r²SCAN predicts that a substitutional Au impurity at the Pt site in SrMg2Pt [R3m] (1 in every 8 substituted) has a N(E) within ~0.4 eV of E_F of 0.545 states/eV per atom.

HSE06 predicts that the (100) AgCu9 surface [C2/m] (8.1 Å thick) has a work function of 4.18 eV.